Calculated properties

[LDA] CoAg in R-3m, (10-10) facet, film thickness 3.9 Å: work function = 4.78 eV
[PBE] HfTiGeSi3 in C2, (100) facet, film thickness 4.3 Å: work function = 4.22 eV
[LDA] ScNbSi2 in Pmn2_1, (100) facet, film thickness 7.4 Å: work function = 3.82 eV
[r²SCAN] Fe2Ni in Immm, (010) surface, 5.1 Å film: work function = 4.44 eV
[PBEsol] Zr2VN3 in P-3m1, (10-10) facet, film thickness 10.9 Å (remark: doubtful): work function = 3.37 eV
[PBE] LaPd2Sb2 in P4/nmm, (100) facet, film thickness 9.4 Å: work function = 4.13 eV
[LDA] gray antimony (Sb), (0001) facet, film thickness 14.7 Å: work function = 4.43 eV [expt.: Sb (R-3m): work function 4.7 eV]
[PW91] Ga3As2Sb in Imm2, (010) facet, film thickness 6.2 Å: work function = 4.66 eV
[PBEsol] ordered Ta0.5Nb0.5Se4 in P422, (100) facet, film thickness 5.9 Å: work function = 4.47 eV
[PBE] NiTe, film, in (11-20) orientation,, approximately 8 Å thick, with Se on the outermost Te sites: work function = 4.84 eV
[PBE] ZrSiTe in P4/nmm, (100) facet, film thickness 3.7 Å: work function = 4.46 eV
[r²SCAN] V2MnCo in P4/mmm, (110) facet, film thickness 4.0 Å (remark: doubtful): work function = 4.44 eV
[PBE+D3(BJ)] 3R-Ta2CS2 in R-3m, sheet, 1 layer: work function = 5.31 eV
[PBEsol] GeSb in Fm-3m, (001) facet, film thickness 5.7 Å: work function = 4.57 eV
[LDA] fcc Ag, (111) facet, film thickness 12.0 Å: work function = 4.83 eV [expt.: work function 4.6 eV (single crystal, (111) face, UPS secondary electron cutoff)]
[RPBE] CoCu5 in P2/m, (001) surface, 18.5 Å film: work function = 4.68 eV
[PBE] TiSn2S6, Sb_Sn in a sheet, on 1 of 6 sublattice sites: work function = 6.04 eV
[HSEsol] GeC in R-3m, (11-20) surface, 9.8 Å film: work function = 4.60 eV
[PBE] ScHf4N5 in I4/m, (001) surface, 4.5 Å film: work function = 2.82 eV
[r²SCAN+rVV10] LiFeAs in P4/nmm, (100) facet, film thickness 7.5 Å (remark: doubtful): work function = 4.23 eV
[LDA] Mg2SnSiN4 in I-4, (100) surface, 7.1 Å film: work function = 5.74 eV
[optB88-vdW] NbSSe, isolated sheet, +1% in-plane biaxial strain (remark: doubtful): work function = 5.92 eV
[PBE] TiNbS4 in Cmmm, (010) facet, film thickness 8.4 Å: work function = 5.22 eV
[PBE] Pb3GeSn2 in P3m1, (11-20) facet, film thickness 9.5 Å: work function = 4.11 eV